Calculated properties

VSbO5 [Cc] was studied in DFT-r2SCAN, where its net magnetic moment equals 0.00 μB/atom. HfW2O8 [No. 15] was studied in DFT-r2SCAN, where its net magnetic moment equals 0.00 μB/atom. Within r2SCAN+U, Ni18MnO20 [No. 139] is found to have a net magnetic moment of 0.08 μB/atom. Within DFT-HSE06, BaTi4O9 [P4/n] is found to have a net magnetic moment of 0.00 μB/atom.